We ran transition-state theory on rev-vdW-DF2//r²SCAN+rVV10 on the reaction Si-H* + SiH2Cl2 → Si-SiH2Cl* + HCl (ligand exchange on a hydrogen-ended surface) on (2×1)-reconstructed Si₀.₅Ge₀.₅(100) surface with each dimer atom capped by a single hydrogen atom (1.22 nm² surface cell) (remark: not checked against measurements; one random arrangement of the alloy) and found that its log₁₀ of the first-order rate constant for reaction from the adsorbed state, in s⁻¹, at 300 °C is -1.8 and its log₁₀ of the first-order rate constant for reaction from the adsorbed state, in s⁻¹, at 400 °C is 0.4.
When the reaction SiCl3* + H* → SiCl2* + HCl(g) (elimination from an adsorbed fragment; the group's Cl leaves with the other site's H, and its Si atom bonds to that site) at the two atoms of one dimer (Si-SiCl3 and Si-H) on H/Si(001)-(2×1), H-covered everywhere but the reaction site (2.36 nm² surface cell) is calculated with transition-state theory on rev-vdW-DF2//r²SCAN+rVV10 (remark: not checked against measurements), the log10 k (k in s⁻¹) at 400 °C is -6.6, the log10 k (k in s⁻¹) at 600 °C is -2.0, the log10 k (k in s⁻¹) at 800 °C is 0.9 and the log10 k (k in s⁻¹) at 1000 °C is 2.9.
When the reaction O-H* + O-HfCl3* → (O)2HfCl2* + HCl (later ligand exchange; following O-H* + HfCl4 → O-HfCl3* + HCl; the grafted Hf is bonded to one O and one OH of the surface) on amorphous SiO2 with 4.1 OH per nm² (1.45 nm² cell) is calculated with transition-state theory on HSE06-D3(BJ)//r²SCAN+rVV10 (remark: r2SCAN+rVV10 missed its lab check on barriers; a higher saddle may lie on the way; one patch of a glass that a learned potential made; the products lie above the transition state), the log10 k (k in s⁻¹) at 100 °C is 7.9, the log10 k (k in s⁻¹) at 200 °C is 9.2, the log10 k (k in s⁻¹) at 300 °C is 10.0 and the log10 k (k in s⁻¹) at 400 °C is 10.6.